First-principles data

rhombohedral Ga7Te10(01-12)/α-AlAsO4(01-12) by r2SCAN+rVV10 -> shortest nearest-neighbor distance across the interface 1.78 angstrom
perovskite GdGaO3(100)/spinel MgSc2S4(110) stack by r2SCAN+rVV10 with HSE06 band edges (remark: 4f levels left out) -> VBO (GdGaO3 − MgSc2S4) -2.62 eV, CBO (GdGaO3 − MgSc2S4) 0.593 eV
α-Al(110)/tetragonal Na3PaF8(110) by r2SCAN+rVV10 (remark: this method failed a lab check: work of separation) -> work per unit area to separate the interface into two free surfaces 0.659 J/m2
sillenite Bi12SiO20(110)/tetragonal AlGaAs2(100) [zincblende (110)], fit 2 by r2SCAN+rVV10 -> work per unit area to separate the interface into two free surfaces 0.844 J/m2, shortest nearest-neighbor distance across the interface 1.74 angstrom, interface dipole (ID) -0.963 eV
P63/mcm Sc5Si3(10-10) on Im-3m W(100), fit 3 by r2SCAN+rVV10 -> work per unit area to separate the interface into two free surfaces 4.57 J/m2, shortest nearest-neighbor distance across the interface 2.53 angstrom, interfacial contact potential -1.04 eV
α-Al(100)/stannite Cu2CdGeTe4(001) interface by r2SCAN+rVV10 with HSE06 band edges (remark: this method failed a lab check: a barrier's change between two metals on one substrate) -> n-type SBH 0.0949 eV, p-type SBH 0.430 eV
β-Al0.25In0.25Ga1.5O3–β-Al0.75In0.5Ga0.75O3 heterointerface, (001) orientation, at the in-plane lattice constant of β-Al0.75In0.5Ga0.75O3 by a dielectric-dependent hybrid + SOC -> CBO (β-Al0.75In0.5Ga0.75O3 − β-Al0.25In0.25Ga1.5O3) 0.0983 eV, calculated energy gap of β-Al0.25In0.25Ga1.5O3 4.85 eV, calculated energy gap of β-Al0.75In0.5Ga0.75O3 4.94 eV
trigonal MgCl2(0001)/orthorhombic MoO3(100) stack by r2SCAN+rVV10 with HSE06 band edges -> VBO (MgCl2 − MoO3) 0.601 eV, CBO (MgCl2 − MoO3) 4.40 eV
ZnS0.125Se0.875/GaAs on GaAs(110) by HSE06 + SOC -> VBO (ZnS0.125Se0.875 − GaAs) -0.988 eV, calculated energy gap of ZnS0.125Se0.875 2.34 eV, calculated energy gap of GaAs 1.30 eV
MgTa2Ni9 [P4/mmm] by r2SCAN -> density 10.64 g/cm^3, energy relative to competing phases 6 meV atom⁻¹, cohesive energy 5.22 eV atom⁻¹, DOS at the Fermi level 0.12 per eV per atom
monoclinic Bi2O3(010)/cubic ZnS(110) by r2SCAN+rVV10 -> work per unit area to separate the interface into two free surfaces 0.600 J/m2, shortest nearest-neighbor distance across the interface 1.96 angstrom, interface dipole (ID) -1.25 eV
R-3m Bi(01-12) on R-3 ZnSnF6(01-12) by r2SCAN+rVV10 (remark: this method failed a lab check: work of separation) -> work per unit area to separate the interface into two free surfaces 0.292 J/m2
cubic TiN(100)/trigonal BaSb2O6(11-20) by r2SCAN+rVV10 -> shortest nearest-neighbor distance across the interface 1.72 angstrom, interface dipole (ID) -2.10 eV
Pm-3m BaMoO3(110) on P-3m1 Cs2PtC2(10-10) by r2SCAN+rVV10 (remark: this method failed a lab check: work of separation) -> work per unit area to separate the interface into two free surfaces 0.368 J/m2
cubic BeS(110)/cubic ZnS(110) stack by r2SCAN+rVV10 with HSE06 band edges -> VBO (BeS − ZnS) -0.261 eV, CBO (BeS − ZnS) 0.413 eV
BaMg5Sb4 [P-3m1] by r2SCAN -> net magnetic moment μ 0.00 Bohr magnetons per atom